r2SCAN+rVV10 gives an unsupported 6-cation-layer (001) slab cleaved from ferroelectric o-HfO2 (Pca21) (polar direction [001], H2O taken up on top and bottom (3 each per 26 Å² cell), faces identified by the polarization of the freshly cut slab) (remark: not checked against measurements; the film left that phase as it relaxed, and what it became depends on the search) a mean cation–O bond length for 4-coordinate O on the negatively polarized surface of 2.16 Å, an avg. O Bader charge (bound to 4 cations, negative polar face) of -1.34 e, an average bond length of OH coordinated to 1 cation on the negatively polarized surface of 2.04 Å, a mean Bader charge on OH bonded to 1 cation at the negative polar face of -0.66 e, an average M–OH distance for OH bridging 2 metal centers on the P− side of 2.10 Å and a mean atoms-in-molecules (AIM) charge of OH shared by 2 cations on the negatively poled face of -0.67 e.